Simulation summary

When tetragonal Ag2AuTlTiSe4 in P-42m (lattice fixed to that of Ag2AuTlTiS4) is calculated with PBEsol, the computed band gap is 1.1 eV.
When cubic LaYHgZn in F-43m is calculated with r2SCAN, the D_calc is 7.761 g/cm³, the avg. NN distance rNN is 3.249 Å, the length of lattice vector a is 7.504 Å and the avg. NN distance at the Hg site (8 neighbors) is 3.249 Å.
When Y2GaTe in R-3m is calculated with r2SCAN, the electron-phonon resistivity at 300 K is 47 μΩ-cm.
We ran AM05 on rhombohedral BaTiO3 (+3% equibiaxial strain in (10-10)) and found that its computed band gap is 2.5 eV. Measurements on BaTiO3 (perovskite) find a band gap of 3.2 eV (approximate, undoped).